Computed values

Formula & Symmetry & Case & Theory & Remark & Result \\
\hline
single Co adatom on Pd-substituted Mo(110) (Pd in 1/4 of the top layer) & - & - & transition-state theory on PBEsol with r2SCAN+rVV10's prefactor & not checked against measurements; functionals disagree on its spin; the added element's arrangement is assumed; the prefactor is assumed, and may be tenfold off & adatom-surface atom exchange rate per path at 25 °C 0.23 s⁻¹; adatom-surface atom exchange rate per path at 100 °C 100 s⁻¹; adatom-surface atom exchange rate per path at 250 °C 100000 s⁻¹; adatom-surface atom exchange rate per path at 400 °C 4.7e+06 s⁻¹ \\
fluorinated monoclinic ZrO2(-111), with 18.0 F per nm² & - & etch step *ZrF4 + HCl(g) → *ZrF4-Cl + H (on 1 O), where Cl is shared with Zr (HCl splitting its H-Cl bond), at a site with one Zr that starts bonded to O at 1.97, O at 1.99, O at 2.24, F at 2.02, F at 2.07, F at 2.16 and F at 2.36 Å, 1.33 nm² cell & RPBE//r2SCAN+rVV10 & not checked against measurements; a lower path may exist; the product is barely a minimum; the saddle may be that of another motion; the surface is metastable, as it has a lower form & reverse barrier height -0.01 eV \\
Pd₂Si & P6̄2m & ruthenium diffusing by the vacancy mechanism, on Pd's site, paired with a vacancy of Pd, rich limits set by the pure elements or spontaneous vacancies, ignoring other compounds & optB86b-vdW on r2SCAN geometries & the same calculation in r2SCAN missed its lab check; diffusion in real samples may be far faster & diffusion activation energy at the equilibrium vacancy concentration under Pd-rich conditions 2.92 eV; diffusion activation energy at the equilibrium vacancy concentration under Si-rich conditions 1.91 eV \\
β-Si₃N₄(0001) surface terminated with 6.0 NH₂ and 6.0 NH per nm² & - & band of the symmetric N-H stretch of weakly hydrogen-bonded NH2 bonded to Si (one mode per cell) at the reacting site before the step N-H* + B2H6 → N-B2H5* + H2, 1.5 nm² cell & DFT-PBEsol & not checked against measurements & IR intensity per cell from the dynamic dipole normal to the surface 2.7 km/mol \\
MgZn7Se8 & F-43m & Co on Mg's site, an ordered alloy, in the growth that favours it most, with chemical potentials relative to the elements of -0.13 eV for Co and -2.42 eV for Mg & r2SCAN with HSE06 band edges & not checked against measurements & ΔE_f(q = 0) with the Fermi energy at the VBM -0.12 eV; ΔE_f(q = -1) with the Fermi energy at the VBM 2.23 eV; defect formation energy with E_F halfway between the VBM and CBM -0.12 eV \\
dehydroxylated α-quartz SiO₂(0001) with siloxane bridges & - & etch step (*O)SiF3 + HF(g) → *OH + SiF4(g) (HF breaking the last Si-O back bond; once the site has reacted with 3 HF), 1.44 nm² cell & transition-state theory on rev-vdW-DF2//r2SCAN+rVV10 & r2SCAN+rVV10 missed its lab check on barriers & log10 of the forward rate per vacant site (s⁻¹) from the gas at a reactant partial pressure of 1 Torr and 25 °C -8.5; log10 of the forward rate per vacant site (s⁻¹) from the gas at a reactant partial pressure of 1 Torr and 250 °C -4.0; log10 of the forward rate per vacant site (s⁻¹) from the gas at a reactant partial pressure of 1 Torr and 600 °C -1.5; log10 of the rate constant in s⁻¹ for reaction from the adsorbed state at 25 °C -1.4; log10 of the rate constant in s⁻¹ for reaction from the adsorbed state at 250 °C 4.4 \\
amorphous indium gallium oxide with an atomic In:Ga ratio of 2:1 & - & O atom (bonded to 3 In; 3.82 Å from the defect) at interstitial H (charge -1; as H on metal; nearest metals In at 1.7 Å, In at 2.7 Å, In at 2.9 Å, In at 3.3 Å and In at 3.4 Å) & HSE06 on r2SCAN geometries & such values missed their lab check; a learned potential made the glass; usually not the lowest form at this charge; includes a lasting rearrangement of the glass & ¹⁷O quadrupolar coupling constant C_Q 5.36 MHz \\
MgO(100) (clean surface) & - & F atom (bonded to 3 Mg of the surface) of reacted XeF2 (split into Xe (with no bond to the surface) and 2 × F (on Mg)), coverage 0.71 per nm² & r2SCAN on r2SCAN+rVV10 geometries & other products may be lower & ground-state partial charge on F from Bader analysis -0.91 e; Bader charge of F with the core hole (hole charge included) -0.07 e; core-hole-induced increase in the adsorbate's Bader electron count (overestimates CT) 0.14 \\
zircon-type HfSiO₄ & - & (B(Si)–N(O)) defect complex, charge +3, spin 1/2, about C1 symmetry, nucleus: Hf with 8 O at 2.06 to 2.59 Å, 3.37 Å from the atom with the most spin & PBEsol on HSE06 geometries & - & net unpaired spin inside the atomic Voronoi polyhedron 0.019 electrons \\
m-HfO₂ & - & (In(Hf)–Nb(Hf)) defect complex, net spin 1 μB at charge +1 and 0 μB at charge 0 & DD-r2SCAN & such values missed their lab check & energy of the effective phonon mode at charge +1, 1D configuration coordinate for the +1/0 transition 27 meV; relaxation energy in charge state 0, from the equilibrium geometry of charge state +1 1.35 eV; Huang-Rhys parameter for charge state 0, from the relaxed geometry of charge state +1 40; energy of the effective phonon mode at charge 0, 1D configuration coordinate for the +1/0 transition 29 meV; emission linewidth at 0 K for electron capture by the +1 charge state 0.54 eV \\
C on Si's site near the interface of SiO2 on the polar faces of 4H-SiC & - & 1.3 Å into the amorphous SiO2 from interface 2, the C face, (000-1), of 4H-SiC against SiO2, at a site bonded to 4 O, Fermi level at the VBM of 4H-SiC, against graphite and Si & DFT-r2SCAN & one site in one model; not checked against measurements & E^f (q = +2) 7.27 eV; E^f (q = +1) 6.72 eV; E^f (q = 0) 6.57 eV \\
Sb transport along the (101̄1)/[12̄10] symmetric tilt grain boundary in hexagonal close-packed Ru & - & - & RPBE & the same calculation in r2SCAN missed its lab check & activation energy for diffusion along [12̄10] (including any defect formation energy) 3.25 eV; activation energy for diffusion along [101̄2̄] (including any defect formation energy) 3.88 eV; change in diffusion activation energy from bulk to boundary (direction of lowest activation energy) -1.15 eV; lowest grain-boundary diffusion activation energy relative to bulk, including the segregation energy -1.44 eV \\
near-interface O vacancy complexed with 2 F atoms at Si₄O₅N₂/Si(001) & - & 4.7 Å into the amorphous Si4O5N2 from interface 1 & DFT-r2SCAN & one site in one model; its depth differs with its charge; not checked against measurements & energy of passivation with F₂ molecules as the source or sink of atoms (E_F midway between the Si VBM and CBM, negative if exothermic) -11.16 eV; passivation reaction energy (negative if exothermic) from 2 HF, releasing H2 (Fermi level at mid-gap of Si) -5.53 eV \\
clean GaAs (110) & - & reaction GeH4(g) → GeH3* + H* (dissociative adsorption; GeH3 goes to the Ga atom and H to the As atom) at two bonded surface atoms (bare Ga and bare As), 1.35 nm² cell & r2SCAN+rVV10 & this method missed its lab check on barriers & activation energy from the adsorbed state 1.17 eV; energy of the transition state above the separated reactants 0.80 eV; activation energy of the reverse reaction 0.85 eV; overall energy barrier (largest rise from any state to a later one) 1.17 eV \\
amorphous In-Ga oxide (In:Ga = 1:2) & - & O atom (neighbours Ga at 1.85 Å (which has 4 O), Ga at 1.86 Å (4 O), Ga at 1.96 Å (5 O); 3.0 Å from the defect) at an O vacancy (charge +2; the missing O was bonded to 3 Ga; nearest metals Ga at 2.2 Å, Ga at 2.6 Å, Ga at 2.6 Å, Ga at 3.1 Å and Ga at 3.2 Å), 1 eV broadening, energy scale calibrated to ZnO's measured peak & r2SCAN with half a core hole & not checked against measurements; a learned potential made the glass; includes a lasting rearrangement of the glass & O K-edge XANES peak height (absolute cross section, peak 1 of 2) 1.20 Mb; O K-edge absorption cross section at the 2nd of 2 peaks 0.60 Mb \\
cubic Y2O3 & Ia-3 & Al on Y's site next to N on O's site, charge 0, spin 1/2, on the Y site with 6 O at a mean 2.28 Å, about C1 symmetry, nucleus: O with 1 Al at 1.85 Å and 3 Y at 2.33 to 2.41 Å, 2.9 Å from the atom with the most spin & r2SCAN on HSE06 geometries & in a test radical the isotropic part was over 25% off the all-electron value & isotropic ¹⁷O hyperfine constant A_iso -6.61 MHz; ¹⁷O dipolar hyperfine coupling T (A∥ = a_iso + 2T) -3.89 MHz \\
NiSi2 & Fm-3m & C trapped at a vacancy of Si, C next to 4 Si, one Ni atom moved from its own site to a site of Si & DFT-r2SCAN & - & closest C-Si contact 1.81 angstrom; d(C–V_Ni) with the vacancy at the nearest ideal Ni site 1.04 angstrom \\
isolated Ge adatom on clean wurtzite ZnO(101̄0) & - & - & rev-vdW-DF2 & the same calculation in r2SCAN+rVV10 missed its lab check on barriers; the adatom is metastable, as it's lower once it enters or rearranges the surface & adatom migration barrier for hopping in the most favourable direction 0.160 eV; activation energy for adatom hopping in the second easiest direction 1.442 eV \\
Pd(NH₂)(acac) + e⁻ → Pd(NH₂)⁻ + acac (gas-phase DEA) & - & acac: acetylacetonato & ωB97M-V//ωB97X-D3(BJ) & not checked against measurements & thermochemical reaction threshold ΔE(0 K) 1.75 eV \\
HfO₂ on InGaZnO₄ (both amorphous) & - & O atom (bonded to 2 Zn at 1.87 to 2.12 Å, 1 Ga at 1.90 Å and 1 In at 2.29 Å; 4.5 Å from the defect's centre; 1.4 Å into the amorphous InGaZnO4 from the interface) at an O vacancy (charge +2; 2.4 Å into the amorphous InGaZnO4 from the interface) in a stack & HSE06 ΔSCF & atoms' shifts narrowly missed their lab check; one small model of the interface; includes a wider rearrangement of the stack; atoms move off their sites & O 1s core-level shift relative to the same atom in the defect-free structure 0.87 eV \\
diffusion of Al through the fcc Ir lattice & - & - & DFT-PBEsol & the same calculation in r2SCAN missed its lab check & diffusion activation energy Q, including any defect formation 4.45 eV \\
interstitial H near the interface of HfSiO4 on Si(001) & - & 0.1 Å into the amorphous HfSiO4 from interface 2, the lower (001) face of Si against HfSiO4, bonded to 2 Si at charge +1, bonded to 1 Si at charge -1 & DFT-r2SCAN & one site in one model; the same calculation in HSE06 missed its lab check & effective Hubbard correlation energy U of the defect at charge 0 -0.04 eV \\
gaseous OsO3(OH)Br & - & - & ωB97X-D3(BJ) & - & dipole moment μ 0.50 D \\
Si–N bond cleavage by H₃PO₄ together with H₃O⁺ in the silicon nitride cluster model Si(NH₂)₂(OH)-NHSiH₃ in aqueous solution & - & 3 further explicit waters, etchant at 1 mol/L, its parts already together, associative path & LC-ωPBE-D3(BJ)/SMD//B3LYP-D4 & this method missed its lab check & free energy of the pre-reaction complex with respect to the isolated reactants at 25 °C -31.0 kJ mol⁻¹; relative Gibbs energy of TS1 (Si-O formation, 25 °C, separated reactants taken as zero) -25.6 kJ mol⁻¹; Gibbs energy ΔG of transition state 2 (transfer of hydrogen) relative to the infinitely separated reactants at 25 °C -49.9 kJ mol⁻¹; second-intermediate free energy referenced to the free reactants (adduct, 25 °C) -69.8 kJ mol⁻¹; G(TS3, H transfer) − G(isolated reactants) at 25 °C -56.3 kJ mol⁻¹ \\